TASK on r²SCAN geometries predicts that F-substituted GaN (P63mc, N-site dopant fraction 1.39%, dopant density 6.1×10²⁰ cm⁻³) (periodic charge-neutral dopants, lattice of the undoped crystal from r2SCAN, site point group m, no spin-orbit coupling) (remark: not checked against measurements; another form is close in energy, and other methods may prefer it) has a shift of the lowest split CBM level upon doping of -1.701 eV, a spectral weight of the lowest CBM-derived level of 12 %, a ΔE of the second-lowest split CBM level (doped minus undoped) of 0.152 eV and a spectral weight of the second-lowest CBM-derived level of 86 %.
HSE06 on r²SCAN geometries gives InGaZnO4 (R3m) with Re on 11.1% of the Ga sites (1.4×10²¹ cm⁻³) (crystal with Ga and Zn in separate layers, periodic array of neutral dopants, at the undoped r2SCAN lattice, site symmetry m, no spin-orbit coupling) (remark: not checked against measurements; another form is close in energy, and other methods may prefer it) a doping-induced shift of the lowest sublevel of the split conduction band edge (majority spin) of -1.225 eV, a spectral weight of the lowest sublevel of the split conduction band edge (majority spin) of 16 %, an energy shift upon doping of the second-lowest majority-spin level of the split conduction band minimum of 0.226 eV and a majority-spin spectral weight of the second-lowest level of the split bottom of the conduction band of 82 %.
HSE06 on r²SCAN geometries predicts that P63mc 4H-SiC with 6.25% Ti occupancy of the C sublattice (3.0×10²¹ cm⁻³) (neutral dopants periodically arranged on quasi-cubic sites (4 Si neighbors, C_s symmetry), undoped lattice constants from r2SCAN, SOC omitted) (remark: not checked against measurements; the structure may be peculiar to so small a cell; the conduction band edge is ill-defined) has a shift of the lowest split CBM level upon doping of -1.463 eV, a spectral weight of the lowest CBM-derived level of 9 %, a ΔE of the second-lowest split CBM level (doped minus undoped) of -0.170 eV, a spectral weight of the second-lowest CBM-derived level of 24 %, a change in energy on doping of the third-lowest component of the split conduction band edge of -0.085 eV and a spectral weight of the third-lowest level of the split bottom of the conduction band of 17 %.
LAK on r²SCAN+rVV10 geometries gives 2H-WS2 (P63/mmc) with I on 1% of the S sites (3.7×10²⁰ cm⁻³) (bulk layered crystal, periodic array of neutral dopants, at the undoped r2SCAN+rVV10 lattice, no spin-orbit coupling) (remark: not checked against measurements; its carriers are neither clearly free nor bound; the conduction band edge is ill-defined) a doping-induced shift of the lowest sublevel of the split conduction band edge (majority spin) of -0.158 eV, a spectral weight of the lowest sublevel of the split conduction band edge (majority spin) of 48 %, an energy shift upon doping of the second-lowest majority-spin level of the split conduction band minimum of 0.020 eV, a majority-spin spectral weight of the second-lowest level of the split bottom of the conduction band of 29 %, a majority-spin shift of the third-lowest conduction-band-edge sublevel upon doping of 0.077 eV and a majority-spin spectral weight of the third-lowest level of the split bottom of the conduction band of 15 %.
LAK on r²SCAN geometries gives SiGe (F-43m) with Se on 1.56% of the Ge sites (3.7×10²⁰ cm⁻³) (ordered alloy, periodic array of neutral dopants, at the undoped r2SCAN lattice, no spin-orbit coupling) (remark: not checked against measurements; its carriers are neither clearly free nor bound; the conduction band edge is ill-defined) a shift of the lowest split CBM level upon doping of -0.238 eV, a spectral weight of the lowest CBM-derived level of 38 %, a ΔE of the second-lowest split CBM level (doped minus undoped) of 0.022 eV, a spectral weight of the second-lowest CBM-derived level of 32 %, a change in energy on doping of the third-lowest component of the split conduction band edge of 0.168 eV and a spectral weight of the third-lowest level of the split bottom of the conduction band of 29 %.
HSE06 on r²SCAN geometries predicts that c-SrTiO3:Hf (Pm-3m) with Hf_Ti on 12.5% of Ti sites, 2.1×10²¹ cm⁻³ (periodic dopants in the neutral charge state, lattice vectors of the r2SCAN-relaxed undoped host, spin-orbit effects omitted) (remark: not checked against measurements; forms that distort the whole host were lower) has a shift of the lowest split CBM level upon doping of 0.065 eV, a spectral weight of the lowest CBM-derived level of 74 %, a ΔE of the second-lowest split CBM level (doped minus undoped) of 0.478 eV and a spectral weight of the second-lowest CBM-derived level of 23 %.
TASK on r²SCAN geometries gives CdS:Ga (wurtzite, P63mc) with Ga_Cd on 6.25% of the Cd sublattice, 1.2×10²¹ cm⁻³ (regular array of uncharged dopant atoms, r2SCAN+rVV10-optimized cell of the undoped host, spin-orbit effects omitted) (remark: not checked against measurements) a shift of the lowest split CBM level upon doping of -0.405 eV, a spectral weight of the lowest CBM-derived level of 73 %, a ΔE of the second-lowest split CBM level (doped minus undoped) of 0.545 eV and a spectral weight of the second-lowest CBM-derived level of 24 %.
LAK on r²SCAN geometries gives GaAs (F-43m) with Cl on 3.12% of the As sites (6.9×10²⁰ cm⁻³) (periodic array of neutral dopants, at the undoped r2SCAN lattice, site symmetry mm2, no spin-orbit coupling) (remark: not checked against measurements) a shift of the lowest split CBM level upon doping of 0.025 eV, a spectral weight of the lowest CBM-derived level of 75 %, a ΔE of the second-lowest split CBM level (doped minus undoped) of 0.164 eV and a spectral weight of the second-lowest CBM-derived level of 7 %.
HSE06 on r²SCAN geometries gives 3C-SiC (F-43m) with Zn on 6.25% of the C sites (3.0×10²¹ cm⁻³) (periodic array of neutral dopants, at the undoped r2SCAN lattice, no spin-orbit coupling) (remark: not checked against measurements) a shift upon doping of the lowest component of the split minority-spin CBM of -0.147 eV, a spectral weight carried by the lowest level split from the bottom of the conduction band, for minority spin of 28 %, an energy of the second-lowest minority-spin CBM-derived level relative to the undoped CBM of 0.339 eV and a spectral weight of the second-lowest minority-spin level derived from the conduction-band edge of 63 %.
LAK on r²SCAN geometries gives SiGe (F-43m) with O on 1.56% of the Ge sites (3.7×10²⁰ cm⁻³) (ordered alloy, periodic array of neutral dopants, at the undoped r2SCAN lattice, site symmetry mm2, no spin-orbit coupling) (remark: not checked against measurements) a shift of the lowest split CBM level upon doping of -0.045 eV, a spectral weight of the lowest CBM-derived level of 78 %, a ΔE of the second-lowest split CBM level (doped minus undoped) of 0.079 eV, a spectral weight of the second-lowest CBM-derived level of 13 %, a change in energy on doping of the third-lowest component of the split conduction band edge of 0.371 eV and a spectral weight of the third-lowest level of the split bottom of the conduction band of 7 %.
LAK on r²SCAN geometries predicts that bulk ZnO (P63mc) in which lead occupies 6.25% of the zinc positions (impurity density 2.6×10²¹ cm⁻³) (periodic array of neutral dopants, at the undoped r2SCAN lattice, no spin-orbit coupling) (remark: not checked against measurements; the conduction band edge is ill-defined) has a shift of the lowest split CBM level upon doping of -1.715 eV, a spectral weight of the lowest CBM-derived level of 8 %, a ΔE of the second-lowest split CBM level (doped minus undoped) of -1.430 eV, a spectral weight of the second-lowest CBM-derived level of 34 %, a change in energy on doping of the third-lowest component of the split conduction band edge of 0.923 eV and a spectral weight of the third-lowest level of the split bottom of the conduction band of 50 %.
LAK on r²SCAN geometries predicts that F-43m BAs containing 5.7×10²⁰ cm⁻³ of C_B defects (1.56% of B sites) (periodic dopants in the neutral charge state, lattice vectors of the r2SCAN-relaxed undoped host, spin-orbit effects omitted) (remark: not checked against measurements; its carriers are neither clearly free nor bound) has a shift of the lowest split CBM level upon doping of -0.121 eV, a spectral weight of the lowest CBM-derived level of 61 %, a ΔE of the second-lowest split CBM level (doped minus undoped) of -0.004 eV, a spectral weight of the second-lowest CBM-derived level of 29 %, a change in energy on doping of the third-lowest component of the split conduction band edge of 0.483 eV and a spectral weight of the third-lowest level of the split bottom of the conduction band of 9 %.
TASK on r²SCAN geometries gives GaAlAs2 (space group P-4m2) with 12.5% of the Ga atoms replaced by C (1.4×10²¹ cm⁻³) (ordered alloy, neutral dopants in a periodic supercell, undoped r2SCAN lattice parameters, without SOC) (remark: not checked against measurements; its carriers are neither clearly free nor bound; the conduction band edge is ill-defined) a doping-induced shift of the lowest sublevel of the split conduction band edge (majority spin) of -1.268 eV, a spectral weight of the lowest sublevel of the split conduction band edge (majority spin) of 27 %, an energy shift upon doping of the second-lowest majority-spin level of the split conduction band minimum of -0.131 eV, a majority-spin spectral weight of the second-lowest level of the split bottom of the conduction band of 45 %, a majority-spin shift of the third-lowest conduction-band-edge sublevel upon doping of 0.631 eV and a majority-spin spectral weight of the third-lowest level of the split bottom of the conduction band of 16 %.
HSE06 on r²SCAN+rVV10 geometries predicts that 2H-MoTe2 (P63/mmc) with N on 6.25% of the Te sites (1.6×10²¹ cm⁻³) (bulk layered crystal, periodic array of neutral dopants, at the undoped r2SCAN+rVV10 lattice, no spin-orbit coupling) (remark: not checked against measurements) has a shift of the lowest split CBM level upon doping of 0.158 eV, a spectral weight of the lowest CBM-derived level of 58 %, a ΔE of the second-lowest split CBM level (doped minus undoped) of 0.371 eV and a spectral weight of the second-lowest CBM-derived level of 8 %.
LAK on r²SCAN geometries predicts that Zn2SnO4 (P4122) with 6.25% Ta substitution for Zn (1.5×10²¹ cm⁻³) (ordered neutral dopants, site CN = 6 (O neighbors), undoped-host lattice (r2SCAN), site sym. 1, w/o SOC) (remark: not checked against measurements; its carriers are neither clearly free nor bound; the conduction band edge is ill-defined) has a doping-induced shift of the lowest sublevel of the split conduction band edge (majority spin) of -0.831 eV, a spectral weight of the lowest sublevel of the split conduction band edge (majority spin) of 47 %, an energy shift upon doping of the second-lowest majority-spin level of the split conduction band minimum of 0.601 eV and a majority-spin spectral weight of the second-lowest level of the split bottom of the conduction band of 42 %.
LAK on r²SCAN geometries gives AlSb (F-43m) with Ge on 1.56% of the Al sites (2.7×10²⁰ cm⁻³) (periodic array of neutral dopants, at the undoped r2SCAN+rVV10 lattice, no spin-orbit coupling) (remark: not checked against measurements) a shift upon doping of the lowest component of the split minority-spin CBM of -0.255 eV, a spectral weight carried by the lowest level split from the bottom of the conduction band, for minority spin of 11 %, an energy of the second-lowest minority-spin CBM-derived level relative to the undoped CBM of 0.020 eV and a spectral weight of the second-lowest minority-spin level derived from the conduction-band edge of 87 %.